Calculations on MgZnGe2O6 in R3 (using the MgZnSn2O6 cell parameters) with LDA (remark: doubtful) yield an orientationally averaged effective hole mass (harmonic average) of 1.960 mₑ. Calculations on Hf2TiSnO8 in Immm with rSCAN yield a computed direct band gap of 2.356 eV. Calculations on ZrNbN2 in P4/mmm with MACE-MPA-0 (machine-learned potential) yield a second-order elastic constant C44 of 58.41 GPa, an isotropic Poisson ratio (VRH) of 0.354, a longitudinal wave speed c_L in a polycrystal of 7.430 km/s, a transverse elastic wave velocity in the polycrystal of 3.535 km/s and a Debye temperature from elastic constants of 522.4 K. Calculations on BiGa2N3 in Cm (using the InGa2N3 cell parameters) with PBEsol yield a computed direct band gap of 0.686 eV. Calculations on InAl3P2As2 in R3m (at 2 GPa) with GFN1-xTB (tight binding) yield a cell volume per atom of 22.0 Å³/atom. Calculations on SnCSi2O8 in Immm with PBEsol yield a computed direct band gap of 2.720 eV. With PBEsol, we obtain for PbGeO4 in I41md (on the lattice of PbSiO4) a computed direct band gap of 0.198 eV. Calculations on PtSiCSn in P3m1 (at 3 GPa) with PBE yield a cell volume per atom of 16.3 Å³/atom. With PBEsol, we obtain for Mn3OF5 in P-1 (remark: not the ground state) a net spin moment of 1.56 μB/atom. Calculations on NbSTe in P-6m2 (ordering with P-6m2 symmetry, 5% of pairs unlike) with PBE+D3(BJ) yield a cell volume per atom of 21.8 Å³/atom. Calculations on NbAu2 in P6/mmm (external pressure of 3 GPa) with PBEsol yield a bulk modulus B_0 of 223 GPa. With PBE, we obtain for InGaO3 in Cm (-1.2% uniaxial strain parallel to [010]) a cell parameter a of 12.96 Å, a lattice constant b of 3.232 Å, a c-axis length of 6.135 Å, a mass density of 6.126 g/cm³, a ⟨d_NN⟩ of 1.964 Å and a shortest O–neighbor distance in the first coordination shell of 1.900 Å.